ordered PtSe1.6Te0.4 (P3m1), neutral Pt monovacancy (V(Pt)) (site 1 of 5), 45-atom cell; HSE06+D3(BJ); mean density of states in a window of roughly ±0.4 eV centred on E_F 0.215 states/eV per atom
ordered FeAsSb0.5P0.5 (C2/m); PBEsol; V/N 15.2 Å3/atom
ScIrO4 (P21/c), (001) surface, 7.0 Å film; PBEsol; surface energy per unit area 1.31 J m-2
Y2FePt3Ge4 (P-4m2), Ir-for-Pt substitution (Ir(Pt)) (4-fold site), 1 in 12; r2SCAN+SOC; mean density of states in a window of roughly ±0.4 eV centred on E_F 0.449 states/eV per atom
AcZnAsO (P4/nmm); HSE06; V/N 20.4 Å3/atom
Zr2TiPdNi3As4 (Pm), Pt substituting for Pd, 1 in 4; mBEEF; theoretical gap between the highest occupied and lowest unoccupied levels 0.000 eV
HfSn3S4Se4 (Cm); MACE-MPA-0+D3(BJ) (machine-learned potential); lowest q = 0 optical phonon frequency ν_opt (minus sign if imaginary) 54.38 cm^-1
SrCaNiZn (R3m), (11-20) surface, 4.2 Å film; r2SCAN+rVV10; work function 2.72 eV